Simulation summary

Compound; Symmetry; System; Functional; Surface energy [J/m2]; observed
epsilon-tantalum nitride; P-62m; (10-10) facet, 16.5-Å-thick slab; PBEsol; 3.0; -
bcc Fe; Im-3m; (001) surface, 7.0 Å film; PBEsol; 3.0; Fe (Im-3m): mean surface energy 2.1 J/m² (generally measured just below the melting point)